Calculated properties

Task: estimate the RPBE//r²SCAN+rVV10 result for the reaction Al(hfac)* + F* + Hhfac(g) → Al(hfac)2* + HF(g) at a top Al atom (originally bonded to 5 F) on (11-20) facet of α-AlF<sub>3</sub> (1.39 nm² cell) (remark: not checked against measurements; a state may be metastable).
Answer: reaction energy of ligand uptake 1.01 eV

Q: What does HSE06-D3(BJ)//r²SCAN+rVV10 give for the reaction In* + Hdmae(g) → In(dmae)* + H* (on O) (dmae = 2-dimethylaminoethoxide) at a top In atom (originally bonded to 5 O) on clean In<sub>2</sub>O<sub>3</sub>(111) slab with the bixbyite structure (1.78 nm² cell) (remark: not checked against measurements)?
A: The reaction energy of ligand uptake is -2.34 eV.

Q: What does HSE06-D3(BJ)//r²SCAN+rVV10 give for the reaction Zn* + F* + Hhfac(g) → Zn(hfac)* + HF(g) at the added Zn atom (originally bonded to 5 F) on ZnF2(110) with one added ZnF2 unit (1.65 nm² cell) (remark: not checked against measurements)?
A: The reaction energy of ligand uptake is -0.83 eV.

Task: estimate the ωB97M-V//r²SCAN+rVV10 result for the reaction Hf(PMe3)* + PMe3(g) → Hf(PMe3)2* at a top Hf atom (originally bonded to already come out onto the surface, 6.3 Å from its site, and has 6 F) on F-covered monoclinic HfO<sub>2</sub>(-111), 18.3 F atoms/nm² (in a rebuilt form of the surface, 1.31 nm² cell) (remark: not checked against measurements; a state may be metastable; the surface has many rebuilt forms, and lower ones may exist; the surface is metastable, as it has a lower form).
Answer: reaction energy of ligand uptake -1.42 eV